- DyPt2Si2 (#139): r²SCAN+rVV10, from the Fermi surface mean plasma frequency 5.26 eV
- Y4Pd3Ga (#25): r²SCAN, from the Fermi surface mean plasma frequency 3.22 eV
- Ti3Ru4Si (#229): r²SCAN, from the Fermi surface mean plasma frequency 3.10 eV
- MgCu2 (#227): r²SCAN+rVV10, from the Fermi surface mean plasma frequency 7.86 eV
- PtCuGa4 (P4/mmm): r²SCAN, from the Fermi surface mean plasma frequency 7.58 eV
- La3ZnGa2 (#164): r²SCAN, from the Fermi surface mean plasma frequency 2.90 eV
- Hf4CN (#164): r²SCAN, from the Fermi surface mean plasma frequency 3.65 eV
- Sb2AsTe (#166): r²SCAN, from the Fermi surface mean plasma frequency 9.34 eV